Computed values

Calculations on W5Si3 (space group I4/mcm) (+2% uniaxial strain along [001]) with MS2 yield a D(E) averaged from about 0.4 eV below to about 0.4 eV above E_F of 0.570 states/eV per atom.
With r²SCAN, we obtain for cubic gold dioxide (space group #227) (remark: doubtful) a D(E) averaged from about 0.4 eV below to about 0.4 eV above E_F of 0.854 states/eV per atom.
With PBEsol, we obtain for trigonal PtHgIn (space group #156) (P3m1 order with 67% unlike pairs) a D(E) averaged from about 0.4 eV below to about 0.4 eV above E_F of 0.392 states/eV per atom.
With WC, we obtain for monoclinic Al₂NAs (space group #8) (on the lattice of Ga2NAs) a D(E) averaged from about 0.4 eV below to about 0.4 eV above E_F of 0.054 states/eV per atom.
Calculations on hexagonal Ta₃AlC₂ (space group #194) (+3.6% biaxial strain in the (0001) plane, other dimensions held) with PBE yield a D(E) averaged from about 0.4 eV below to about 0.4 eV above E_F of 0.299 states/eV per atom.
Calculations on cubic Ir₃Ge₇ (space group #229) (+1% uniaxial strain along [001]) with r²SCAN yield a D(E) averaged from about 0.4 eV below to about 0.4 eV above E_F of 0.171 states/eV per atom, an E(ε) − E(0) of 1.165 meV per atom and a uniaxial tensile stress (negative in compression) of 2.374 GPa.
With PBEsol, we obtain for monoclinic HfZrNb₂O₈ (space group #6) (remark: doubtful) a D(E) averaged from about 0.4 eV below to about 0.4 eV above E_F of 0.422 states/eV per atom.
With PW91, we obtain for tetragonal Ta₃NbS₁₀ (space group #99) a D(E) averaged from about 0.4 eV below to about 0.4 eV above E_F of 0.447 states/eV per atom.
Calculations on orthorhombic NbSn₂ (space group #70) with LDA yield a D(E) averaged from about 0.4 eV below to about 0.4 eV above E_F of 0.518 states/eV per atom.
Calculations on Ti3P-type Nb₃Si (space group #86) with r²SCAN+SOC yield a D(E) averaged from about 0.4 eV below to about 0.4 eV above E_F of 0.653 states/eV per atom.
Calculations on trigonal GaB₅N₄As₂ (space group #156) (at 8 GPa) with GFN1-xTB (tight binding) yield a D(E) averaged from about 0.4 eV below to about 0.4 eV above E_F of 0.098 states/eV per atom.
Calculations on orthorhombic NiCu (space group #59) with LDA (remark: doubtful) yield a D(E) averaged from about 0.4 eV below to about 0.4 eV above E_F of 0.989 states/eV per atom and a spin polarisation in the vicinity of the Fermi level of -16.03 %.
With PBEsol, we obtain for monoclinic Zr₄Nb₂CN₅ (space group #6) a D(E) averaged from about 0.4 eV below to about 0.4 eV above E_F of 0.340 states/eV per atom.
With revPBE, we obtain for cubic MgCr₄O₈ (space group #216) (remark: doubtful) a D(E) averaged from about 0.4 eV below to about 0.4 eV above E_F of 0.510 states/eV per atom and a spin polarisation in the vicinity of the Fermi level of 99.97 %.
With LDA, we obtain for Nb3AlC2 (space group P63/mmc) a D(E) averaged from about 0.4 eV below to about 0.4 eV above E_F of 0.304 states/eV per atom.
Calculations on trigonal WTi₃Se₂Te₆ (space group #156) (on the lattice of WMo3Se2Te6) with LDA yield a D(E) averaged from about 0.4 eV below to about 0.4 eV above E_F of 0.726 states/eV per atom.